Calculated properties

We ran PBEsol on NbTaNa2O6 (P4/mmm) (remark: doubtful) and found that its conduction-band effective mass is 0.40 m₀.
We ran mBJ on BaPbZr2O6 (Cm) and found that its conduction-band effective mass is 0.78 m₀.
We ran PBE on ZrSi2O6 (C222) and found that its conduction-band effective mass is 0.64 m₀.
When orthorhombic cesium lead bromide (Pnma) (uniaxial [100] strain of +2%) is calculated with r²SCAN+rVV10, the conduction-band effective mass is 0.71 m₀.